Calculated properties

tetragonal Al3Zr, (100)-oriented surface, 6.0 Å film; PBE (remark: doubtful: it includes the strain energy of another functional's geometry); surface formation energy: 1.77 J m-2
Sn2Ga2Ni3 (space group C2/m, No. 12), (001)-oriented surface, 9.8 Å film; PET-OMat-S (machine-learned potential); surface formation energy: 0.82 J m-2
B20 CoSi (space group P213), (001) surface, 6.6 Å film; PBEsol; surface formation energy: 2.25 J m-2
In2Pt (space group Fm-3m, No. 225), (111)-oriented surface, 14.9 Å film; revPBE (remark: doubtful: it includes the strain energy of another functional's geometry); surface formation energy: 0.61 J m-2
CdSb-type ZnAs, (010)-oriented surface, 7.3 Å film; PW91 (remark: doubtful: it includes the strain energy of another functional's geometry); surface formation energy: 0.47 J m-2
CoMo2S4 (space group C2/m, No. 12), (001)-oriented surface, 5.4 Å film; MACE-MPA-0 (machine-learned potential); surface formation energy: 1.44 J m-2
ordered Al0.5Ga0.5As (space group Cm, No. 8), (010)-oriented surface, 4.0 Å film; LDA; surface formation energy: 0.68 J m-2
ordered Zr0.5Ti0.5N (space group Pmmn, No. 59), (010)-oriented surface, 8.8 Å film; RPBE (remark: doubtful: it includes the strain energy of another functional's geometry); surface formation energy: 1.00 J m-2
AgO4I (space group I-42m, No. 121), (110)-oriented surface, 14.7 Å film; SevenNet-l3i5 (machine-learned potential); surface formation energy: 0.03 J m-2
cuprostibite (Cu2Sb), (100)-oriented surface, 5.9 Å film; PET-MAD-S 1.6 (machine-learned potential); surface formation energy: 0.93 J m-2
hexagonal Rb3As, (0001)-oriented surface, 10.9 Å film; PET-OMat-S (machine-learned potential); surface formation energy: 0.15 J m-2
ZnCoTe2 (space group R3m, No. 160), (11-20)-oriented surface, 6.2 Å film; PBEsol; surface formation energy: 0.38 J m-2
nickeline (NiAs) (space group P6_3/mmc, No. 194), (11-20)-oriented surface, 9.1 Å film; revPBE (remark: doubtful: it includes the strain energy of another functional's geometry); surface formation energy: 0.88 J m-2
rock-salt BaTe, (110)-oriented surface, 4.9 Å film; PET-OMAD-S+D3(BJ) (machine-learned potential); surface formation energy: 0.63 J m-2
InAl2P3 (space group Imm2), (100) surface, 8.0 Å film; PBE; surface formation energy: 0.75 J m-2
delta-TiN, (001)-oriented surface, 10.5 Å film; MEAM (force field); surface formation energy: 1.30 J m-2